First-principles data

DFT-r2SCAN gives BaIr2Al2 in I4/mmm an energy of formation of -0.64 eV per atom.
r2SCAN+rVV10 predicts that La2AlSe5 in P1 has an energy of formation of -1.76 eV per atom.
DFT-r2SCAN gives VPt2Al3 in P2_1/m an energy of formation of -0.92 eV per atom.
DFT-r2SCAN predicts that VFe4Co3Be16 in P-43m has an energy of formation of -0.22 eV per atom.
r2SCAN+rVV10 predicts that IrAsS3 in P1 has an energy of formation of -0.38 eV per atom.
DFT-r2SCAN gives TiPt in P2_1/m an energy of formation of -1.01 eV per atom.
DFT-r2SCAN predicts that KCu2Cl4F in P2_1/m has an energy of formation of -1.31 eV per atom.
DFT-r2SCAN gives NaTcO(AsO4) in Pna2_1 an energy of formation of -1.64 eV per atom.